Calculations on initially bare α-Al2O3(0001), after adsorbing 7.3 HF per nm² (1.37 nm² cell) with r2SCAN+rVV10 (remark: a rebuilt layer, which a real surface needn't reach; from a provisional projection) yield a F-Al ICOHP (avg.), added F attached to 1 Al of -7.21 eV and a mean ICOBI per F–Al bond, added F with 1 Al neighbours of 0.57.